compound & space group & case & functional & remark & result \\
\hline
PtNiGeSi & Pmn2$_1$ & - & DFT-PBE & doubtful: it includes the strain energy of another functional's geometry & formation energy per atom -0.4 eV/atom \\
Cd$_3$S$_2$Se & P31m & neutral S-site vacancy (site 2 of 2), 36 atoms/cell & PBE0@PBE & - & calculated max. energy gap near E$_F$ 3.219 eV; calculated energy of the lowest unoccupied state relative to the highest occupied state 3.219 eV \\
Rb₃KSeS₄ & R3m & - & DFT-PBEsol & doubtful: it includes the strain energy of another functional's geometry & energy of mixing ΔE$_{mix}$ (reference states: Rb$_4$SeS$_4$ and K$_4$SeS$_4$, both in space group P$\bar{4}$3m) 2.521 meV/atom \\
MoSeTe & P$\bar{6}$m2 & Br-for-Se substitution, 1 in every 8 substituted & DFT-r2SCAN & doubtful & total magnetization of the cell 1 μB \\
CuGaSTe & R3m & - & DFT-PBEsol & - & a 3.975 Å; unit-cell edge length c 19.65 Å \\
Hf$_3$Fe$_3$PbGe$_2$ & P$\bar{6}$2m & - & DFT-PBEsol & - & density of states within about 0.4 eV of the Fermi energy 0.758 states/eV per atom \\
tetragonal WSi$_2$ & I4/mmm & (110) slab, 6.8 Å thick film & DFT-PBEsol & - & surface energy 2.5 J m⁻² \\
TaSiAs & P4/nmm & (100) slab, 5.2 Å thick film & DFT-PBE & doubtful: it includes the strain energy of another functional's geometry & surface energy 2.0 J m⁻² \\
SrPb$_3$ & Pm$\bar{3}$m & - & DFT-PBE & doubtful & density of states within about 0.4 eV of the Fermi energy 0.503 states/eV per atom \\
InGa$_4$P$_5$ & R3m & (11$\bar{2}$0) slab, 3.9 Å thick film & DFT-PBEsol & - & calculated E$_g$^dir 1.956 eV \\
CGe$_4$Si$_7$ & Cm & Ga-for-Ge substitution (next to 2 Ge and 2 Si), 8.33% Ga-doped & DFT-r2SCAN & - & a 14.11 Å; cell length b 3.720 Å; unit-cell edge length c 9.066 Å; avg. dopant–NN distance (4 neighbors) 2.360 Å; per-atom volume change ΔV/V$_0$ -0.120 % \\
Ge$_3$Si$_3$N$_8$ & R3 & neutral Ge-site vacancy, 28 atoms/cell & optB86b-vdW & - & total magnetization of the cell 4 μB; largest on-site spin moment 0.502 μB \\